Simulation summary

With DFT (PBEsol), we obtain for the (100) surface of MnPdP (P4/nmm) (3.6 Å film) a workfunction of 4.32 eV.
With r2SCAN+SOC, we obtain for V$_2$WSi$_2$ (100) (P4/mbm) (t$_{film}$ = 16.1 Å) a workfunction of 4.68 eV.
With r2SCAN+SOC, we obtain for Hf$_2$PdGe$_2$ (100) (P4/mbm) (t$_{film}$ = 13.1 Å) a workfunction of 3.58 eV.
With HSE06 hybrid DFT, we obtain for Cr$_3$B$_2$ (101) (P4/mbm) (t$_{film}$ = 7.6 Å) a workfunction of 4.22 eV.
Calculations on Hf$_5$PtZn$_4$ (101) (P4/mmm) (t$_{film}$ = 6.5 Å) with DFT (PBEsol) yield a workfunction of 4.21 eV.
Calculations on the (110) surface of Y2CuTe (Cmcm) (7.9 Å film) with r2SCAN+SOC yield a workfunction of 2.96 eV.
With r2SCAN+D3(BJ)+SOC, we obtain for Ti$_3$Bi (100) (I4/mcm) (t$_{film}$ = 10.7 Å) a workfunction of 3.97 eV.
With HSE06 hybrid DFT, we obtain for Ba$_2$Au$_6$Ge$_3$ (10$\bar{1}$0) (P$\bar{6}$2m) (t$_{film}$ = 20.5 Å) a workfunction of 3.17 eV.
With r2SCAN meta-GGA, we obtain for Ba$_3$Pb$_5$ (110) (Cmcm) (t$_{film}$ = 14.0 Å) a workfunction of 2.86 eV.
With r2SCAN+D3(BJ), we obtain for Sc$_4$AgCu$_2$Ga (10$\bar{1}$0) (R$\bar{3}$m) (t$_{film}$ = 6.7 Å) a workfunction of 3.36 eV.
Calculations on a (001)-cut slab of NdTe (ca. 10 Å thick, outermost neodymium exchanged for yttrium) with PBEsol+SOC yield a workfunction of 3.11 eV.
With r2SCAN meta-GGA, we obtain for CsPtF$_6$ (11$\bar{2}$0) (R$\bar{3}$m) (t$_{film}$ = 8.0 Å) a workfunction of 8.23 eV.